Calculated properties

At the r2SCAN, for the best-conducting or the mean polarisation level, Ti3P-type Nb3Si [P42/n] (remark: above a zero of ε1 at 1.66 eV that is too damped to count) shows a lowest plasmon energy (best-conducting or mean polarization) of 20.55 eV. At the r2SCAN, for the best-conducting or the mean polarisation level, δ-InNi [Pm-3m] (remark: above a zero of ε1 at 1.66 eV that is too damped to count) shows a lowest plasmon energy (best-conducting or mean polarization) of 12.26 eV.